* H<sub>2</sub>(ads) → 2 H(ads) on Mo(321) covered with 5.4 SiCl nm⁻², A = 1.11 nm²: harmonic transition-state theory on r²SCAN+rVV10//rev-vdW-DF2 (remark: the same calculation in rev-vdW-DF2 missed its lab check on clean surfaces' barriers; an adsorbed state may be short-lived; it may split as it lands; the layer is metastable) log10 of the forward rate constant in s⁻¹ at 200 °C 12.5, log10 of the forward rate constant in s⁻¹ at 300 °C 12.6, log10 of the forward rate constant in s⁻¹ at 400 °C 12.6
* baddeleyite-type hafnium dioxide, Be incorporated on the Hf sublattice, 1E20 defects/cm3 of charge -2, Be shifted off its lattice site (interstitial-like, adjacent vacancy), no phonon scattering by carriers, single-mode RTA, 300 K: r²SCAN + T-matrix and Boltzmann transport (remark: this method missed its lab check on dopants that give free carriers; the defect's scattering is probably a little low; the host's anharmonic force constants fit less well than usual) frequency below which phonons contribute 50% of κ<sub>L</sub> 2.1 THz, phonon MFP at 50% thermal conductivity accumulation 29 nm
* SiCl3N(C(CH3)(NCH3))(CH3) adsorbed on Ru/Si-terminated CsCl-type RuSi(110): RPBE//rev-vdW-DF2 (remark: the same calculation in rev-vdW-DF2 missed its lab check; an adsorbed state has a lower form, perhaps behind a barrier; a lower, chelated state may have been missed) energy of adsorption (negative = exothermic) 0.73 eV, ΔE<sub>form</sub> against gas-phase CH<sub>4</sub>, NH<sub>3</sub>, SiH<sub>4</sub>, HCl and H<sub>2</sub> 3.67 eV
* clean Ru(0001) surface, reaction [C7H5O]* + HfCl4 → Cl* + [C7H5O]HfCl3* at a full inhibitor layer of benzaldehyde (bound by benzaldehyde → C7H5O* + ½ H2; 2.5 per nm²), 1.57 nm² slab cell, gas phase at 10 Pa: transition-state theory on rev-vdW-DF2//r²SCAN+rVV10 (remark: not checked against measurements; an unconfirmed saddle; with estimated vibrations) k<sub>B</sub> T² d ln k/dT for the reaction from the adsorbed state at 250 °C 1.14 eV, log k (base 10, k in s⁻¹) for the surface reaction from the adsorbed state at 250 °C 2.2, log10(k<sub>rev</sub>/s⁻¹) at 250 °C 2.1, log10(r<sub>fwd</sub> / s⁻¹) per site at 250 °C, reverse reaction neglected -2.0
* bare bixbyite-type In<sub>2</sub>O<sub>3</sub>(111), reaction In* + 3 HCl(g) + pyridine(g) → In vacancy holding 3 H + InCl3(py)(g) (py = pyridine) at a top In atom (originally bonded to 5 O), cell area 1.78 nm²: r²SCAN+rVV10 (remark: not checked against measurements; the last uptake includes an O atom's return to its site) overall reaction energy per atom removed -2.79 eV
* elemental silicon-I, substitutional Y impurity, lowest formation energy configuration for each q: r²SCAN lowest diagonal component of the elastic dipole tensor in its principal axes, for charge state +1 and a Fermi level at the valence band edge (positive if it swells the crystal) 3.1 eV, intermediate principal component of the defect elastic dipole in charge state +1, Fermi energy at the valence-band maximum, positive for a defect that expands the host 6.2 eV, highest principal component of the elastic dipole tensor, P<sub>max</sub> (charge state +1, Fermi level at the valence band maximum, positive for expansion of the host) 11.4 eV
* amorphous In-Ga-Zn oxide (In:Ga:Zn = 4:1:1), Ga atom (bonded to 4 O at 1.82 to 1.90 Å), defect-free, quenched sample 3: r²SCAN (remark: such values missed their lab check; a learned potential made the glass) ⁷¹Ga quadrupole coupling C_Q (eQV_zz/h) 16.2 MHz, quadrupolar asymmetry 0.21
* CaZnSi (space group P63/mmc), r2SCAN structure: r²SCAN + Boltzmann transport with a constant mean free path (remark: not checked against measurements) three-axis average of the transverse orbital MR at a field-mean free path product of 100 T nm 1.7 %, three-axis average of the transverse orbital MR at a field-mean free path product of 1000 T nm 110 %, longitudinal orbital MR ratio [ρ(B) − ρ(0)]/ρ(0) at Bℓ = 100 T nm, three-axis mean 0.18 %, longitudinal orbital MR ratio [ρ(B) − ρ(0)]/ρ(0) at Bℓ = 1000 T nm, three-axis mean 3.8 %
* tetragonal KAu<sub>4</sub>Sn<sub>2</sub> (space group I-4c2), geometry optimized at the r²SCAN level: LAK v<sub>F</sub> (Fermi-surface average) 8.57 ×10⁵ m/s
* amorphous SiO<sub>2</sub> with 4.1 OH per 100 Å² of surface, reaction O-H* + MoOCl4 → O-MoOCl3* + HCl at a full inhibitor layer of ethanol (bound by EtOH + OH* → C2H5O* + H2O; 3.4 per nm²), less one molecule per cell,, 1.45 nm² slab cell, gas phase at 10 Pa: transition-state theory on rev-vdW-DF2//r²SCAN+rVV10 (remark: not checked against measurements; an unconfirmed saddle; one patch of a glass that a learned potential made; the slab has a lower form; with estimated vibrations) k<sub>B</sub> T² d ln k/dT for the reaction from the adsorbed state at 400 °C 0.79 eV, log k (base 10, k in s⁻¹) for the surface reaction from the adsorbed state at 400 °C 7.3, log10(k<sub>rev</sub>/s⁻¹) at 400 °C 10.7, log10 of the reaction probability at 400 °C -4.4
* CNH adsorbed on θ-CuAl<sub>2</sub>(001) with Al termination: rev-vdW-DF2 closest C(ads)–Al(surf) contact 2.00 Å, closest C(ads)–Cu(surf) contact 2.02 Å, closest N(ads)–Al(surf) contact 1.99 Å, d(C–N) in the adsorbate 1.49 Å, d(N–H) in the adsorbate 1.03 Å
* amorphous Si<sub>44</sub>O<sub>66</sub> cell representing SiOₓ at x = 1.5, reaction Si-Si + HF → Si-F + H-Si of one molecule with one Si-Si bond, at one 2.37 Å bond picked for a low product, with the attacked Si bonded to 3 O and 1 Si, and the leaving Si to 2 O and 2 Si at angles of 99°, 109° and 117° to the bond: PBE0-D3(BJ) on r²SCAN+rVV10 geometries (remark: not checked against measurements; the glass is a bond-switching model) ΔE(free molecule + empty glass → pre-reaction complex) -0.20 eV
* wurtzite AlN with Lu on 33.3% of the cation sites, (0001) film at +2% biaxial strain, one quasi-random Al32Lu16N48 cell, uniform polarization reversal through the layered hexagonal structure: r²SCAN (remark: not checked against measurements) energy barrier to polarisation reversal, ΔE<sub>b</sub> 211.6 meV per formula unit, energy difference between the reversed and initial states at fixed dopant positions 1.6 meV per formula unit, half of the polarisation reversal 2P_s along the c-axis 97.2 μC/cm²
* amorphous In-Ga-Zn oxide (In:Ga:Zn = 2:1:1), O atom (bonded to 2 In and 1 Ga; 2.98 Å from the defect) at an O vacancy holding one H (charge -1; as H on metal; the missing O was bonded to 3 In and 1 Zn; nearest metals Zn at 1.8 Å, In at 2.2 Å, In at 2.7 Å, In at 2.8 Å and In at 3.4 Å): LAK on r²SCAN geometries (remark: such values missed their lab check; a learned potential made the glass; it may ionize in a larger cell; metals trap two of the electrons, and in HSE06 such forms are almost never as stable as charge +1) C_Q (e²qQ/h) of ¹⁷O 4.50 MHz
* HfCl<sub>4</sub> bound to hydroxylated monoclinic ZrO<sub>2</sub>(-111), areal density of bridging OH 4.5/nm², adsorbed without dissociation, 0.75/nm²: r²SCAN+rVV10 (remark: not checked against measurements; a bond of the surface opens) adsorption energy, defined as E(adsorbate/surface) − E(surface) − E(free adsorbate) -3.46 eV
* beta-Si3N4 (space group P63/m), Au on Si's site, charge +1, spin 1, about C1 symmetry, nucleus: N with 2 Si at 1.76 to 1.77 Å and 1 Au at 1.94 Å, with the most spin: HSE (remark: the sign means little, as η is near 1) C<sub>Q</sub>(¹⁴N) -1.90 MHz, η<sub>EFG</sub> 0.93
* reaction ZrCl2* + H* → ZrCl* + HCl* on Si-terminated ZrSi2(021) (axes c < a < b): harmonic transition-state theory on optB88-vdW//rev-vdW-DF2 (remark: the same calculation in rev-vdW-DF2 missed its lab check on barriers) log10 of the forward rate coefficient in s⁻¹ per surface site at 200 °C, for unit coverages of the reactants -8.3, log10 of the forward rate coefficient in s⁻¹ per surface site at 300 °C, for unit coverages of the reactants -4.5, log10 of the forward rate coefficient in s⁻¹ per surface site at 400 °C, for unit coverages of the reactants -1.7, log10 of the reverse rate coefficient in s⁻¹ per surface site at 300 °C, for unit coverages of the reacting species 12.8
* zinc-blende SiGe (space group F-43m), vacancy–P complex (V<sub>Si</sub>–P<sub>Ge</sub>), an ordered alloy, charge -2, spin 1/2, about Cs symmetry, nucleus: Si with 4 Ge at 2.41 to 2.47 Å, 2.47 Å from the atom with the most spin, mean of 2 alike: r²SCAN on HSE06 geometries spin density integrated over the atom's Voronoi cell 0.071 electrons
* SiO2 on the polar faces of 4H-SiC (model 4), C atom (bonded to 1 H at 1.09 Å and 3 C at 1.63 to 1.65 Å; 1.5 Å from the defect's centre; 0.9 Å into the 4H-SiC from the interface at the Si face (0001) of 4H-SiC) at a regular C-C bond with added H (charge +1; 0.2 Å into the 4H-SiC from the interface at the Si face (0001) of 4H-SiC) in a stack: r²SCAN ΔSCF on HSE06 geometries (remark: atoms' shifts narrowly missed their lab check; one small model of the interface; the passivant doesn't stay bonded at the defect) C 1s binding energy shift with respect to the average in the interior of defect-free 4H-SiC 3.30 eV
* reaction SiN(C(CH3)(NCH(CH3)2))(CH(CH3)2)* → iPr-amd* + Si* on Si-terminated NiSi2(111), iPr-amd: N,N'-diisopropylacetamidinate: r²SCAN+rVV10//rev-vdW-DF2 (remark: the same calculation in rev-vdW-DF2 missed its lab check) energy barrier for the surface reaction from the adsorbed initial state 1.14 eV
* gas-phase silylation Ir(acac)(CO)2 + SiH2Cl2 → Ir(SiHCl2)(CO)2 + Hacac, Hacac: acetylacetone (enol), acac: acetylacetonate: PBE0-D3(BJ)//ωB97X-D3(BJ) (remark: not checked against measurements) Δ<sub>r</sub>H(298 K) 97.0 kJ mol⁻¹
* amorphous organosilicate dielectric (SiCOH) with a CH<sub>2</sub> bridge fraction of 0.25 (model composition Si<sub>32</sub>C<sub>16</sub>O<sub>48</sub>H<sub>32</sub>), reaction Si-C + H2O → Si-OH + H-C of one molecule with one Si-C bond, for one representative 1.86 Å Si–C bond, attacked Si coordinated by 2 O and 2 C, leaving C by 2 H and 2 Si, at 108°, 110° and 118° to the breaking bond: transition-state theory on r²SCAN+rVV10 (remark: not checked against measurements; the glass is a bond-switching model; no tunnelling or back reaction) log10 of the pre-exponential factor in s⁻¹ at 25 °C, including the zero-point contribution 13.7, log10 of the reaction rate constant k in s⁻¹ at 400 °C, starting from the molecular precursor state beside the bond -6.3, log₁₀ k<sub>eff</sub> (effective rate per bond in s⁻¹, equilibrium with 1 bar gas, 400 °C) -9.1, log10 of the pre-exponential factor in s⁻¹ at 400 °C, including the zero-point contribution 12.5, log10 of the reaction rate constant k in s⁻¹ at 900 °C, starting from the molecular precursor state beside the bond 1.3, log₁₀ k<sub>eff</sub> (effective rate per bond in s⁻¹, equilibrium with 1 bar gas, 900 °C) -2.8
* cubic hafnium mononitride (space group Fm-3m), random substitution of nitrogen by hydrogen, mean over directions with stationary atoms, defect-to-lattice-site ratio 5.8:100, or 12% of the nitrogen positions: PBEsol + Kubo-Greenwood (remark: not checked against measurements) ρ<sub>0</sub> 65.0 uOhm cm, residual electrical resistivity normalized by defect concentration 11 μΩ cm per % of sites
* hexagonal carborundum (space group P6<sub>3</sub>mc), 1/3[2-1-10](0001) slip, 4H stacking, shuffle-type plane, 10×10²⁰ conduction electrons per cubic centimetre: PBEsol on r²SCAN geometries (remark: not checked against measurements) γ<sub>us</sub> (normal relaxation only) 3530 mJ/m²